1. gas-phase reaction Ru(C2H5)Cp(CO)2 + SiF(OH)(OSiH3)2 → Ru(OSiF(OSiH3)2)Cp(CO)2 + C2H6, second reactant: a molecular model of a silanol beside a fluoride; surface modeled: silica: transition-state theory with Eckart tunneling on ωB97M-V//ωB97X-D3(BJ) (remark: not checked against measurements; one step's saddle wasn't found in DFT) log10(k_∞/cm³ molecule⁻¹ s⁻¹) at 100 °C -32.6, log10(k_∞/cm³ molecule⁻¹ s⁻¹) at 200 °C -29.4, log10(k_∞/cm³ molecule⁻¹ s⁻¹) at 300 °C -27.3, log10(k_∞/cm³ molecule⁻¹ s⁻¹) at 400 °C -25.7
2. the gas-phase abstraction WOF4 + GeH3 → WOF3 + GeH3F: transition-state theory with Eckart tunneling on CCSD(T)//ωB97X-D3(BJ) (remark: not checked against measurements; strong spin-orbit coupling is left out; its basis overbinds saddles with such heavy atoms, so the barrier is probably too low) log10(k_∞/cm³ molecule⁻¹ s⁻¹) at 100 °C -18.2, log10(k_∞/cm³ molecule⁻¹ s⁻¹) at 200 °C -17.1, log10(k_∞/cm³ molecule⁻¹ s⁻¹) at 300 °C -16.3, log10(k_∞/cm³ molecule⁻¹ s⁻¹) at 400 °C -15.7
3. protolytic elimination of CH₄ from In(CH₃)₂(NH₂) + NH₃ to form In(CH₃)(NH₂)₂ in the gas phase: transition-state theory with Eckart tunneling on PW6B95-D3(BJ)//ωB97X-D3(BJ) (remark: the same calculation in ωB97M-V missed its lab check on rates) log10(k_∞/cm³ molecule⁻¹ s⁻¹) at 100 °C -26.2, log10(k_∞/cm³ molecule⁻¹ s⁻¹) at 200 °C -23.7, log10(k_∞/cm³ molecule⁻¹ s⁻¹) at 300 °C -22.0, log10(k_∞/cm³ molecule⁻¹ s⁻¹) at 400 °C -20.6
4. the gas-phase protolysis Mo(OH)Cl4 + H2O → Mo(OH)2Cl3 + HCl: transition-state theory with Eckart tunneling on ωB97M-V//ωB97X-D3(BJ) (remark: this method missed its lab check on rates) log10(k_∞/cm³ molecule⁻¹ s⁻¹) at 100 °C -15.1, log10(k_∞/cm³ molecule⁻¹ s⁻¹) at 200 °C -14.9, log10(k_∞/cm³ molecule⁻¹ s⁻¹) at 300 °C -14.7, log10(k_∞/cm³ molecule⁻¹ s⁻¹) at 400 °C -14.5
5. gas-phase ligand exchange via proton transfer RhF₆ + CH₃CH(CH₃)OH → Rh(CH₃CH(CH₃)O)F₅ + HF: transition-state theory with Eckart tunneling on PBE0-D3(BJ)//ωB97X-D3(BJ) (remark: the same calculation in ωB97M-V missed its lab check on rates; in ωB97M-V at 300 °C it's limited by collisions, so only an upper bound; needs a change of spin, so may be far slower; overstated, as the saddle lies below the reactants) log10 k at 100 °C (quartet path, high-pressure limit, k in cm³ molecule⁻¹ s⁻¹) -9.8, log10 k at 200 °C (quartet path, high-pressure limit, k in cm³ molecule⁻¹ s⁻¹) -10.4, log10 k at 300 °C (quartet path, high-pressure limit, k in cm³ molecule⁻¹ s⁻¹) -10.9, log10 k at 400 °C (quartet path, high-pressure limit, k in cm³ molecule⁻¹ s⁻¹) -11.2
6. protolytic elimination of CH₄ from Ta(CH₃)₃Cl₂ + HI to form Ta(CH₃)₂Cl₂I in the gas phase: transition-state theory with Eckart tunneling on r2SCAN-D4//ωB97X-D3(BJ) (remark: the same calculation in ωB97M-V missed its lab check on rates) log10(k_∞/cm³ molecule⁻¹ s⁻¹) at 100 °C -17.3, log10(k_∞/cm³ molecule⁻¹ s⁻¹) at 200 °C -16.6, log10(k_∞/cm³ molecule⁻¹ s⁻¹) at 300 °C -16.0, log10(k_∞/cm³ molecule⁻¹ s⁻¹) at 400 °C -15.6
7. the gas-phase protolysis TaH2Cl3 + H2 → TaH3Cl2 + HCl: transition-state theory with Eckart tunneling on CCSD(T)//ωB97X-D3(BJ) (remark: the same calculation in ωB97M-V missed its lab check on rates; its basis overbinds saddles with such heavy atoms, so the barrier is probably too low) log10(k_∞/cm³ molecule⁻¹ s⁻¹) at 100 °C -29.5, log10(k_∞/cm³ molecule⁻¹ s⁻¹) at 200 °C -25.7, log10(k_∞/cm³ molecule⁻¹ s⁻¹) at 300 °C -23.1, log10(k_∞/cm³ molecule⁻¹ s⁻¹) at 400 °C -21.3
8. protolytic elimination of HF from TaF₅ + CH₃CH₂OH to form Ta(CH₃CH₂O)F₄ in the gas phase: transition-state theory with Eckart tunneling on PBE0-D3(BJ)//ωB97X-D3(BJ) (remark: the same calculation in ωB97M-V missed its lab check on rates; overstated, as the saddle lies below the reactants) log10(k_∞/cm³ molecule⁻¹ s⁻¹) at 100 °C -13.2, log10(k_∞/cm³ molecule⁻¹ s⁻¹) at 200 °C -13.5, log10(k_∞/cm³ molecule⁻¹ s⁻¹) at 300 °C -13.7, log10(k_∞/cm³ molecule⁻¹ s⁻¹) at 400 °C -13.8
9. protolytic elimination of HF from TaF₄I + HI to form TaF₃I₂ in the gas phase: transition-state theory with Eckart tunneling on r2SCAN-D4//ωB97X-D3(BJ) (remark: the same calculation in ωB97M-V missed its lab check on rates) log10(k_∞/cm³ molecule⁻¹ s⁻¹) at 100 °C -17.8, log10(k_∞/cm³ molecule⁻¹ s⁻¹) at 200 °C -16.9, log10(k_∞/cm³ molecule⁻¹ s⁻¹) at 300 °C -16.3, log10(k_∞/cm³ molecule⁻¹ s⁻¹) at 400 °C -15.8
10. In(CH₂)(CH₃)₂ + HF abstraction channel of the gas-phase F + In(CH₃)₃ reaction: transition-state theory with Eckart tunneling on ωB97M-V//ωB97X-D3(BJ) (remark: in ωB97M-V at 300 °C it's limited by collisions, so only an upper bound; overstated, as the saddle lies below the reactants; the pair may be trapped as a complex) log10(k_∞/cm³ molecule⁻¹ s⁻¹) at 100 °C -9.3, log10(k_∞/cm³ molecule⁻¹ s⁻¹) at 200 °C -9.2, log10(k_∞/cm³ molecule⁻¹ s⁻¹) at 300 °C -9.2, log10(k_∞/cm³ molecule⁻¹ s⁻¹) at 400 °C -9.1
11. the gas-phase abstraction Rh(EtCp)(CO)2 + Br → Rh(cyclo[C(CHCH3)CHCHCHCH])(CO)2 + HBr: transition-state theory with Eckart tunneling on PW6B95-D3(BJ)//ωB97X-D3(BJ) (remark: not checked against measurements; the pair may be trapped as a complex) log10(k_∞/cm³ molecule⁻¹ s⁻¹) at 100 °C -9.8, log10(k_∞/cm³ molecule⁻¹ s⁻¹) at 200 °C -10.1, log10(k_∞/cm³ molecule⁻¹ s⁻¹) at 300 °C -10.4, log10(k_∞/cm³ molecule⁻¹ s⁻¹) at 400 °C -10.5
12. the gas-phase oxygen transfer Ir(Me-amd)(CO)2 + N2O → IrO(Me-amd)(CO)2 + N2, Me-amd: N,N'-dimethylacetamidinate: transition-state theory with Eckart tunneling on PBE0-D3(BJ)//ωB97X-D3(BJ) (remark: the same calculation in ωB97M-V missed its lab check on rates; spin-contaminated; a far lower saddle may exist) log10(k_∞/cm³ molecule⁻¹ s⁻¹) at 100 °C -37.8, log10(k_∞/cm³ molecule⁻¹ s⁻¹) at 200 °C -32.6, log10(k_∞/cm³ molecule⁻¹ s⁻¹) at 300 °C -29.3, log10(k_∞/cm³ molecule⁻¹ s⁻¹) at 400 °C -26.9
13. gas-phase ligand exchange Ti(N(CH3)2)3Cp + AlCl3 → Ti(N(CH3)2)2CpCl + Al(N(CH3)2)Cl2: transition-state theory with Eckart tunneling on PBE0-D3(BJ)//ωB97X-D3(BJ) (remark: not checked against measurements; in ωB97M-V at 300 °C it's limited by collisions, so only an upper bound; overstated, as the saddle lies below the reactants) log10(k_∞/cm³ molecule⁻¹ s⁻¹) at 100 °C -9.6, log10(k_∞/cm³ molecule⁻¹ s⁻¹) at 200 °C -9.6, log10(k_∞/cm³ molecule⁻¹ s⁻¹) at 300 °C -9.5, log10(k_∞/cm³ molecule⁻¹ s⁻¹) at 400 °C -9.5
14. bimolecular gas-phase exchange WH(O)Cl₃ + SiH₄ → WH₂(O)Cl₂ + SiH₃Cl: transition-state theory with Eckart tunneling on CCSD(T)//ωB97X-D3(BJ) (ωB97X-V for some structures) (remark: not checked against measurements; part of the path wasn't followed, so the barrier may be higher; its basis overbinds saddles with such heavy atoms, so the barrier is probably too low) log10(k_∞/cm³ molecule⁻¹ s⁻¹) at 100 °C -23.5, log10(k_∞/cm³ molecule⁻¹ s⁻¹) at 200 °C -21.4, log10(k_∞/cm³ molecule⁻¹ s⁻¹) at 300 °C -20.1, log10(k_∞/cm³ molecule⁻¹ s⁻¹) at 400 °C -19.1
15. Ti(CH₃CH(CH₃)O)3(SiH₃) + SiH₃OCH(CH₃)₂ product channel of the gas-phase Ti(CH₃CH(CH₃)O)4 + Si₂H₆ reaction: transition-state theory with Eckart tunneling on ωB97M-V//ωB97X-D3(BJ) (remark: not checked against measurements) log10(k_∞/cm³ molecule⁻¹ s⁻¹) at 100 °C -30.0, log10(k_∞/cm³ molecule⁻¹ s⁻¹) at 200 °C -27.0, log10(k_∞/cm³ molecule⁻¹ s⁻¹) at 300 °C -25.1, log10(k_∞/cm³ molecule⁻¹ s⁻¹) at 400 °C -23.7
16. vapor-phase conversion of PtCl₂(CO) into PtCl₄(CO) via Cl₂ oxidative addition: transition-state theory with Eckart tunneling on r2SCAN-D4//ωB97X-D3(BJ) (remark: the same calculation in ωB97M-V missed its lab check on rates; spin-contaminated; may be far slower at low pressure) log10(k_∞/cm³ molecule⁻¹ s⁻¹) at 100 °C -14.6, log10(k_∞/cm³ molecule⁻¹ s⁻¹) at 200 °C -14.5, log10(k_∞/cm³ molecule⁻¹ s⁻¹) at 300 °C -14.3, log10(k_∞/cm³ molecule⁻¹ s⁻¹) at 400 °C -14.2